Simulation summary

Within rev-vdW-DF2//r²SCAN+rVV10, the reaction O-H* + MoCl5 → O-MoCl4* + HCl at a full inhibitor layer of acetylacetone (enol) (bound by Hacac + OH* → C5H7O2* + H2O; 3.3 per nm²) on non-crystalline HfO<sub>2</sub> with 6.7 surface OH groups per square nanometer (cell footprint 1.19 nm²) (remark: not checked against measurements; an electron may have moved between the precursor and the surface; from a constrained structure, not a true saddle; one patch of a glass that a learned potential made; the adsorbed precursor is ionized, so this holds only at about one per cell) is found to have an E<sub>a</sub> from the adsorbed state of 1.09 eV.
The reaction [C2H3O2]* + Ru(PhEt)(Et-chd) → [C2H3O2]Ru(PhEt)* + Et-chd (Ru(PhEt)(Et-chd) = (1-ethyl-1,4-cyclohexadiene)(ethylbenzene)ruthenium) at a full inhibitor layer of acetic acid (bound by AcOH + OH* → C2H3O2* + H2O; 0.7 per nm²) on methylated amorphous SiO2 (a model of SiOCH), with 2.8 Si-CH3 and 1.4 OH per nm² (1.45 nm² cell, gas at 10 Pa) was studied in transition-state theory on rev-vdW-DF2//r²SCAN+rVV10 (remark: not checked against measurements; no saddle was found; one patch of a glass that a learned potential made; the products lie above the transition state; the slab may have a lower form; with estimated vibrations), where its log10 of the reaction probability per surface collision at 250 °C equals -28.3.
The reaction Mo(NtBu)2(NMe2)2 → MoC12H30N4(H)* (in which the surface's Si-H bond parts, with what it took from the surface in brackets; Mo(NtBu)2(NMe2)2 = bis(tert-butylimido)bis(dimethylamido)molybdenum) on Si(100) (2×1) reconstructed surface with every dimer atom capped by one H (2.36 nm² surface unit cell, gas-phase pressure of 10 Pa) was studied in transition-state theory on rev-vdW-DF2//r²SCAN+rVV10 (remark: this method missed its lab check on sticking probabilities; from a constrained structure, not a true saddle; with estimated vibrations), where its lg(k/s⁻¹) for the reaction starting from the adsorbed state, 250 °C equals 9.4.
Within r²SCAN+rVV10, the reaction C4H9S* → C4H9* + S* at a full inhibitor layer of butanethiol (bound by BuSH → C4H9S* + ½ H2; 6.5 per nm²) on clean (110)-oriented NiAl surface (cell footprint 0.92 nm²) (remark: this method missed its lab check on layers' densities and losses; the products may lie far above their lowest places) is found to have an energy change of reaction, with the products still adsorbed of 0.70 eV.
Within r²SCAN+rVV10, Co(CO)3(NO) adsorbed on a full inhibitor layer of (dimethylamino)trimethylsilane (bound by SiMe3(NMe2) → SiC5H14N* + ½ H2; 1.9 per nm²), less one molecule per cell, on bare (0001) face of ruthenium (cell footprint 1.57 nm²) is found to have a shortest N–Ru distance between the molecule and the surface (N in the molecule, Ru in the surface) of 1.93 Å, a shortest C–Ru distance between the molecule and the surface (C in the molecule, Ru in the surface) of 1.93 Å, a height of the precursor's Co relative to the undisturbed layer's topmost non-H atom of -2.5 Å and a sum of the Bader net atomic charges over the adsorbed molecule of -1.11 e.
Tricarbonyl(trimethylenemethane)ruthenium adsorbed on a full inhibitor layer of aniline (bound by aniline → C6H6N* + ½ H2; 3.4 per nm²), less one molecule per cell, on clean WC(0001) (W-terminated) (cell footprint 0.88 nm²) was studied in optB88-vdW//r²SCAN+rVV10 (remark: not checked against measurements; the layer has a lower form), where its energy change on adsorption of the intact molecule (negative if bound) equals -1.70 eV.
Within rev-vdW-DF2//r²SCAN+rVV10, (1-ethyl-1,4-cyclohexadiene)(ethylbenzene)ruthenium adsorbed on a full inhibitor layer of 3-hexyne (bound by hexyne → C6H9* + ½ H2; 2.7 per nm²), less one molecule per cell, on bare (111) face of copper (cell footprint 1.48 nm²) (remark: not checked against measurements) is found to have an energy change on adsorption of the intact molecule (negative if bound) of -0.92 eV.
Within rev-vdW-DF2//r²SCAN+rVV10, the reaction butanal → C4H7O* + H* (by C-H scission, on the surface's metal atoms) on distorted cubic TaN(100), bare (cell footprint 1.54 nm²) (remark: not checked against measurements; a structure isn't fully relaxed; its electronic state is in doubt; the ideal slab's distortion is peculiar to this cell) is found to have a ΔE<sub>rxn</sub> (separated reactants → adsorbed products) of -1.95 eV.